{"compound": "ordered Cs0.25Rb0.75H", "space_group": "Pm-3m", "method": "PBE+D3", "total (electronic + ionic) dielectric constant": 10.2}
{"compound": "ordered AlSb0.25As0.75", "space_group": "P-43m", "method": "DFT-PBE", "remark": "doubtful: the k-mesh, or the interpolation on it, may be too coarse", "total (electronic + ionic) dielectric constant": 12.6}
{"compound": "RbLiO", "space_group": "Pnma", "method": "DFT-PBEsol", "total (electronic + ionic) dielectric constant": 11.4}
{"compound": "ordered Si1.5Ge1.5N4", "space_group": "Pm", "method": "DFT-r2SCAN", "total (electronic + ionic) dielectric constant": 8.4}
{"compound": "Li3PSeS3", "space_group": "Cm", "method": "DFT-r2SCAN", "total (electronic + ionic) dielectric constant": 6.9}
{"compound": "Be3ZnSTe2Se", "space_group": "Cm", "method": "DFT-PBE", "total (electronic + ionic) dielectric constant": 9.3}
{"compound": "ordered InSe0.25S0.75", "space_group": "Pm", "method": "DFT-PBEsol", "total (electronic + ionic) dielectric constant": 19.9}
{"compound": "ordered Sn0.75Si0.25C", "space_group": "P-43m", "method": "DFT-PBEsol", "total (electronic + ionic) dielectric constant": 13.2}